First-principles data

r2SCAN gives a neutral Ru-on-Rh antisite (next to 2 Pt, 6 Rh and 4 Ru) in Ru5Rh4Pt (Pm) (40-atom cell) a DOS near E$_{F}$ (about ±0.4 eV) of 1.117 states/eV per atom.

r2SCAN predicts that USiSe (I4/mmm) has a DOS near E$_{F}$ (about ±0.4 eV) of 0.947 states/eV per atom, a spin polarisation near the Fermi level of 69.94 % and a maximum atom-resolved spin moment of 2.004 μB.

vdW-DF3-opt2 predicts that the point defect $\mathrm{V_{Ni}}^{×}$ in NiAu$_{4}$Cu$_{3}$ (Pmmm) (32-atom cell) has a DOS near E$_{F}$ (about ±0.4 eV) of 0.430 states/eV per atom.

r2SCAN gives the point defect $\mathrm{Co_{Cu}}$ in ZrCuSiP (P4/nmm) (1 in 8) (remark: doubtful) a DOS near E$_{F}$ (about ±0.4 eV) of 0.265 states/eV per atom.

SCAN+rVV10 gives the point defect $\mathrm{Si_{Se}}$ (site 1 of 2) in 4H(b)-TaSe$_{2}$ (1 in 24) a DOS near E$_{F}$ (about ±0.4 eV) of 0.511 states/eV per atom.

r2SCAN predicts that the point defect $\mathrm{Mn_{Pt}}$ (next to 3 Co, 7 Ni and 2 Pt) in Co$_{2}$Pt$_{3}$Ni$_{4}$ (C2/m) (1 in 12) has a DOS near E$_{F}$ (about ±0.4 eV) of 0.857 states/eV per atom, a spin polarisation near the Fermi level of -66.52 %, a total spin magnetic moment of the cell of 36.25 μB and a maximum atom-resolved spin moment of 3.742 μB.

r2SCAN gives the point defect $\mathrm{C_{i}}^{×}$ in BaPdCuSb$_{2}$ (P4/nmm) (30-atom cell) a DOS near E$_{F}$ (about ±0.4 eV) of 0.389 states/eV per atom.

PBEsol predicts that MgGdIn (P$\bar{6}$2m) (remark: doubtful: the average over energy may be far from the value at the Fermi level itself, and can even change the other way) has a DOS near E$_{F}$ (about ±0.4 eV) of 1.378 states/eV per atom and a spin polarisation near the Fermi level of -69.99 %.

LDA predicts that Nb$_{3}$Au$_{2}$ (I4/mmm) has a DOS near E$_{F}$ (about ±0.4 eV) of 0.654 states/eV per atom.

SCAN predicts that Ti2NiSi2 (P4/mbm) has a DOS near E$_{F}$ (about ±0.4 eV) of 0.536 states/eV per atom.

TASK gives Sc$_{2}$AuAl$_{3}$ (R$\bar{3}$m) a DOS near E$_{F}$ (about ±0.4 eV) of 0.592 states/eV per atom.

HSE12s gives MgY$_{6}$Ru$_{5}$ (C2/m) a DOS near E$_{F}$ (about ±0.4 eV) of 0.461 states/eV per atom.